Simulation summary

r²SCAN+D3(BJ) predicts that BaPbI (No. 166) (uniaxial strain ε = +1% along [11-20]) has a lowest zone-centre optic mode frequency (negative when imaginary) of 36.15 cm^-1.
SevenNet-0+D3(BJ) (machine-learned potential) predicts that Ga4Se3S (P63mc) (-1.2% biaxial strain in the (0001) plane) has a lowest zone-centre optic mode frequency (negative when imaginary) of 10.59 cm^-1.
DFT (r2SCAN) predicts that HgCd$_3$STe$_3$ (No. 38) has a lowest zone-centre optic mode frequency (negative when imaginary) of 13.86 cm^-1.
DFT (PBEsol) predicts that SrInF$_6$ (No. 225) has a lowest zone-centre optic mode frequency (negative when imaginary) of 30.00 cm^-1.
r²SCAN+D3(BJ)-ATM predicts that TlZnInI$_2$Br$_4$ (No. 5) has a lowest zone-centre optic mode frequency (negative when imaginary) of 31.49 cm^-1, an average high-frequency dielectric constant of 4.302 and a directionally averaged long-wavelength refractive index of 2.074.
DFT (PBEsol) predicts that Au2SnS2Se (Cmc21) has a lowest zone-centre optic mode frequency (negative when imaginary) of 27.05 cm^-1, an average high-frequency dielectric constant of 8.214 and a directionally averaged long-wavelength refractive index of 2.866.
DFT (PBEsol) predicts that TlPSSe$_2$ (No. 71) (with the lattice vectors of CsPSSe$_2$) has a lowest zone-centre optic mode frequency (negative when imaginary) of 11.45 cm^-1.
DFT (PBEsol) predicts that ScInAl$_2$N$_4$ (No. 166) (P = 7.5 GPa) has a lowest zone-centre optic mode frequency (negative when imaginary) of 123.6 cm^-1 and a basal-plane (⊥ c) lattice thermal conductivity at T = 300 K of 19.02 W/(m·K).
DFT (r2SCAN) predicts that CaZnGa$_3$ (No. 119) has a lowest zone-centre optic mode frequency (negative when imaginary) of 64.34 cm^-1.
rev-vdW-DF2 gives SrSn$_2$N$_2$ (No. 166) a lowest zone-centre optic mode frequency (negative when imaginary) of 61.83 cm^-1.
Stillinger-Weber (force field) predicts that CdZn$_3$Se$_3$Te (No. 8) (uniaxial strain ε = -3% along [001]) has a lowest zone-centre optic mode frequency (negative when imaginary) of 70.75 cm^-1.
PET-OMat-S (machine-learned potential) predicts that Mg$_3$Cu$_3$S$_4$Te$_2$ (No. 156) (P = 1 GPa) has a lowest zone-centre optic mode frequency (negative when imaginary) of 16.33 cm^-1.
DFT (r2SCAN) gives Al$_7$P$_2$As$_3$Sb$_2$ (No. 160) a lowest zone-centre optic mode frequency (negative when imaginary) of 38.50 cm^-1.
DFT (r2SCAN) predicts that B$_2$PAs (No. 115) has a lowest zone-centre optic mode frequency (negative when imaginary) of 260.6 cm^-1, an average high-frequency dielectric constant of 9.076 and a directionally averaged long-wavelength refractive index of 3.013.
DFT (r2SCAN) gives Zn$_2$Ga$_3$AlO$_8$ (No. 166) (biaxial ε$_∥$ = +3%, (0001) plane) a lowest zone-centre optic mode frequency (negative when imaginary) of 139.6 cm^-1, an average high-frequency dielectric constant of 3.775, a directionally averaged long-wavelength refractive index of 1.943 and a signed birefringence (n$_ε$ − n$_ω$) of -0.053.
DFT (PBEsol) predicts that RbKO2 (C2/c) (+2.25% uniaxial strain along [001], other dimensions held) has a lowest zone-centre optic mode frequency (negative when imaginary) of 63.21 cm^-1.
DFT (PBEsol) gives LaCu$_5$ (No. 216) a lowest zone-centre optic mode frequency (negative when imaginary) of 88.81 cm^-1, an electron-phonon coupling strength λ of 0.287 and an electron mean free path λ (300 K) of 7.885 nm.
DFT (r2SCAN) gives Ti$_2$TaW$_5$ (No. 12) (under biaxial strain of +4.5% in the (001) plane, other dimensions fixed) a lowest zone-centre optic mode frequency (negative when imaginary) of 107.8 cm^-1.
SevenNet-l3i5 (machine-learned potential) predicts that YAl2InO6 (R-3) has a lowest zone-centre optic mode frequency (negative when imaginary) of 84.33 cm^-1.
DFT (r2SCAN) predicts that RbCaAuS$_2$ (No. 67) has a lowest zone-centre optic mode frequency (negative when imaginary) of -33.76 cm^-1.
GAM predicts that Na$_2$CsNbO$_4$ (No. 121) (with the lattice vectors of Na$_2$TlNbO$_4$) has a lowest zone-centre optic mode frequency (negative when imaginary) of 94.58 cm^-1, an average high-frequency dielectric constant of 2.898, a directionally averaged long-wavelength refractive index of 1.702 and a signed birefringence (n$_ε$ − n$_ω$) of 0.006.
DFT (PBEsol) predicts that ordered Sn$_{0.125}$Si$_{0.875}$ (No. 8) (biaxial ε$_∥$ = -1.6%, (001) plane) has a lowest zone-centre optic mode frequency (negative when imaginary) of 59.08 cm^-1.
DFT (r2SCAN) gives CdGaAsS (No. 160) a lowest zone-centre optic mode frequency (negative when imaginary) of 52.03 cm^-1, an average lattice thermal conductivity at 300 K of 13.81 W/(m·K), a basal-plane (⊥ c) lattice thermal conductivity at T = 300 K of 14.70 W/(m·K) and an average lattice thermal conductivity of the isotopically pure crystal at 300 K of 14.28 W/(m·K).
PET-MAD-S 1.6 (machine-learned potential) predicts that Rb$_2$LiLuF$_6$ (No. 225) has a lowest zone-centre optic mode frequency (negative when imaginary) of 84.81 cm^-1.